Simulation summary

Crystal & System & Method & Remark & Thermodynamic threshold energy at 0 K [eV] \\
\hline
gas-phase dissociative electron attachment e⁻ + GeMeF2 → GeMeF + F⁻ & - & r2SCAN-D4//ωB97X-D3(BJ) & not checked against measurements & 0.78 \\
gas-phase dissociative ionization e⁻ + GeH2Me → GeHMe⁺ + H + 2 e⁻ & - & CCSD(T)//ωB97X-D3(BJ) & not checked against measurements & 10.84 \\
gas-phase dissociative electron attachment e⁻ + TiCl3(NEt2) → TiCl3⁻ + NEt2 & - & ωB97M-V//ωB97X-D3(BJ) & not checked against measurements & 0.73 \\
gas-phase dissociative electron attachment e⁻ + Fe(C4H6)(CO)3 → Fe(CO)3⁻ + 1,3-C4H6 & ligand: butadiene & B2GP-PLYP-D3(BJ)//ωB97X-D3(BJ) & not checked against measurements; the double hybrid and the other functionals disagree; a ground state's spin is unsure; spin-contaminated & 2.10 \\
dissociative ionization of gaseous TaO$_2$F into TaO$_2$ + F⁺ + 2 e⁻ by electron impact & - & r2SCAN-D4//ωB97X-D3(BJ) & not checked against measurements & 23.50 \\
AlI$_2$⁺ + F + 2e⁻ channel in electron ionization of gaseous AlFI$_2$ & - & r2SCAN-D4//ωB97X-D3(BJ) & not checked against measurements & 13.61 \\
the gas-phase dissociative ionization e⁻ + RuCpCl → RuCp + Cl⁺ + 2 e⁻ & - & CCSD(T)//ωB97X-D3(BJ) & not checked against measurements; some of this molecule's thresholds have a large triples correction & 17.97 \\
gas-phase dissociative electron attachment e⁻ + AlCl(SMe) → Al(SMe) + Cl⁻ & - & CCSD(T)//ωB97X-D3(BJ) & not checked against measurements & -0.22 \\
formation of the NbO⁺/NH$_2$⁻ ion pair in electron collisions with free NbO(NH$_2$) molecules & - & CCSD(T)//ωB97X-D3(BJ) & not checked against measurements; some of this molecule's thresholds have a large triples correction & 10.09 \\
gas-phase ion-pair formation e⁻ + AlCpCl2 → AlCpCl⁺ + Cl⁻ + e⁻ & - & ωB97M-V//ωB97X-D3(BJ) & not checked against measurements & 7.10 \\
the gas-phase dissociative ionization e⁻ + SeO → Se + O⁺ + 2 e⁻ & - & ωB97M-V//ωB97X-D3(BJ) & not checked against measurements & 18.06 \\
gas-phase DEA reaction SnH$_2$(NH$_2$)$_2$ + e⁻ → SnH(NH$_2$)$_2$⁻ + H & - & CCSD(T)//ωB97X-D3(BJ) & not checked against measurements & 1.16 \\
gas-phase ion-pair formation e⁻ + SiF2(NEt2) → SiF2⁻ + NEt2⁺ (rearranged) + e⁻ & - & r2SCAN-D4//ωB97X-D3(BJ) & not checked against measurements & 6.89 \\
gas-phase DEA reaction XeF$_4$ + e⁻ → XeF$_3$⁻ + F & - & CCSD(T)//ωB97X-D3(BJ) & not checked against measurements & -1.76 \\
SiH$_3$⁺ + PH$_2$ + 2e⁻ fragmentation channel of gas-phase PH$_2$(SiH$_3$) under electron impact & - & PBE0-D3(BJ)//ωB97X-D3(BJ) & not checked against measurements & 11.17 \\
gas-phase dissociative electron attachment e⁻ + ZrCl3(NHtBu) → ZrCl3⁻ + NHtBu & - & B2GP-PLYP-D3(BJ)//ωB97X-D3(BJ) & not checked against measurements; a ground state's spin is unsure; spin-contaminated & 3.00 \\